| crystal | space group | method | result |
|---|---|---|---|
| BaSr$_{2}$SnS$_{4}$ | Imma, #74 | r2SCAN+rVV10 | nearest-neighbour Sr–S distance 2.97 angstrom; nearest-neighbour Sn–S distance 3.03 angstrom; nearest-neighbour Ba–S distance 3.10 angstrom |
| fluorite-type copper dialuminide | - | r2SCAN meta-GGA | nearest-neighbour Cu–Al distance 2.48 angstrom |
| Y$_{6}$NiPt | Pmc2$_{1}$, #26 | r2SCAN meta-GGA | nearest-neighbour Y–Ni distance 2.73 angstrom; nearest-neighbour Y–Pt distance 2.77 angstrom |
| Ti5Ni7 | P-3m1 | r2SCAN meta-GGA | d$_{NN}$(Ni–Ni) 2.34 angstrom; nearest-neighbour Ti–Ni distance 2.41 angstrom |